First-principles data

With r²SCAN, we obtain for an interstitial La in OSG (SiCOH) (a quarter of bridging linkages CH2) (defect charge +1, energetically preferred site of each cell, arithmetic mean over cells) (remark: the glass is a bond-switching model) a La Bader charge of 2.10 e and a M_tot of 0 μB.
Calculations on La(Al) in TiAl3 (titanium trialuminide) in I4/mmm (most favorable crystallographically distinct site) with r²SCAN yield a net Bader charge of lanthanum of 0.33 e, a magnetic moment on the La atom of 0.31 μB, a V_rel of 19.1 Å^3, a nearest La–Ti separation of 2.86 Å and a nearest La–Al separation of 2.99 Å.